According to DFT (r2SCAN), Sr2Rh2Zn3 (space group C2/m) has a calculated band gap of 0.00 eV.

According to DFT (r2SCAN), La2Ir5Zn5 (space group Pmmm) has an absorption of a small sphere in water (400 to 700 nm) of 19 μm²/μm³ and an absorption of a small sphere in water (700 to 1350 nm) of 4.3 μm²/μm³.

According to r2SCAN+rVV10, C13H22SSi2 (space group P-1) has an elastic constant (C24) of 0.8 GPa, an elastic constant (C25) of 0.1 GPa, an elastic constant (C26) of -1.1 GPa, an elastic constant (C34) of 6.0 GPa, an elastic constant (C35) of -1.9 GPa and an elastic constant (C36) of 0.3 GPa.

According to DFT (r2SCAN), Ti5Ru4Rh (space group P4/mmm) has a colour CIELAB (L*) of 80, a colour CIELAB (a*) of 1, a colour CIELAB (b*) of -3 and a colour CIELAB (C*) of 4.

According to r2SCAN+U+rVV10 shifted to the HSE06 gap, Na2TlMnCl6 (space group R3) has a calculated onset above band gap of 0.24 eV, an onset of direct absorption at 10 per μm of 1.36 eV, a direct absorption at 589 nm of 7.4 per μm and an efficiency of an ideal solar cell 0.5 μm thick by direct absorption of 20.3 %.

According to r2SCAN+rVV10, C4H14F2N2O10P2U2 (space group P-1) has a mean Bader charge (N) of -1.12 e, a mean Bader charge (H) of 0.13 e, a mean Bader charge (U) of 3.14 e, a mean Bader charge (C) of 0.27 e, a mean Bader charge (P) of 3.67 e and a mean Bader charge (O) of -1.27 e.

According to DFT (r2SCAN), FeON (space group I4/mmm) has a calculated band gap of 0.35 eV.

At the r2SCAN+rVV10 level, Rb5NaBi2 (space group P63/mmc) shows a mean Bader basin volume (Rb) of 38.0 Å³, a mean Bader basin volume (Na) of 16.0 Å³ and a mean Bader basin volume (Bi) of 91.8 Å³.